{"compound": "H_i near the Al2O3/GaAs(001) interface with As termination", "system": "3.5 Å into the amorphous Al2O3 from interface 2, the lower As-terminated (001) face of GaAs against Al2O3, bonded to 1 O at charge +1, bonded to 1 Al at charge -1", "method": "TASK", "remark": "one site in one model; one charge is only metastable; the same calculation in HSE06 missed its lab check", "transition level above valence band of GaAs (+1/-1) [eV]": -0.54}
{"compound": "O vacancy in the interfacial region between HfO2 and the Ga-terminated GaAs(001) substrate", "system": "3.5 Å into the amorphous HfO2 from interface 2, the lower cation-terminated (001) face of GaAs against HfO2, at a site bonded to 2 Hf", "method": "TASK", "remark": "one site in one model; one charge is only metastable; the glass itself may hold the carrier; includes a wider rearrangement of the stack; the defect moves or rebonds away from this site; a lower structure may be missing; the same calculation in HSE06 missed its lab check", "transition level above valence band of GaAs (+2/0) [eV]": 2.44}